[HSE06 on r²SCAN+rVV10 geometries] bilayer of GaSe-type Ga2SSe (Se-Ga-Ga-S from the bottom) on GaSe in AbbA CaaC stacking, site order bottom to top, uppercase = anion, coherently strained layers (remark: not checked against measurements): valence-band maximum (VBM) energy referenced to the upper vacuum level, at a fraction 0.17 of the path from Γ to K = -6.263 eV, VBM weight on layer 1 from the bottom = 50 %, VBM weight on layer 2 from the bottom = 50 %, E_CBM(Γ) − E_vac (top side) = -3.693 eV, layer-resolved CBM weight (layer 1, numbered bottom to top) = 21 %, layer-resolved CBM weight (layer 2, numbered bottom to top) = 79 %